- clean m-HfO2(-111), F atom (in F5W; bonded to W, and to Hf of the surface; F-W 2.13 Å, F-surface Hf 2.17 Å) of the adsorbed product of the step WF6 → WF5* + F*, coverage 0.76 per nm²: HSE06 ΔSCF on r²SCAN+rVV10 geometries (remark: its lab check passed, but had no case like this; the product may have lower forms) binding energy Eb of the fluorine 1s level with respect to the vacuum level of the surface without adsorbates (calibrated to one measured line) 690.36 eV
- GaN(10-10), with one F on each top Ga and one H on each top N, surface F atom (bonded to Ga, and to Hf of the adsorbate; level with the adsorbate-free surface's top heavy atom) beside reacted HfCl4 (turned into Cl4FHf (with F from the slab, on F and Ga)), coverage 1.01 per nm²: PBEsol ΔSCF on r²SCAN+rVV10 geometries (remark: its lab check passed, but had no case like this; other products may be lower) binding energy Eb of the fluorine 1s level with respect to the vacuum level of the surface without adsorbates (calibrated to one measured line) 691.56 eV